DFT results

According to r2SCAN, FeCo<sub>3</sub>Si<sub>8</sub> in Pm-3m, cubic has a width of the hyperbolic range of photon energy of 0.00 eV, a chroma C* of 17, a lightness L* of 60, a redness a* of 17, a yellowness b* of -1 and a least plasma energy over polarisations of 5.62 eV.

According to r2SCAN+D4, Ge4Te5 in P-3m1 has a width of the hyperbolic range of photon energy of 0.00 eV, a chroma C* of 5, a lightness L* of 82, a redness a* of -1, a yellowness b* of -5 and a least plasma energy over polarisations of 2.73 eV.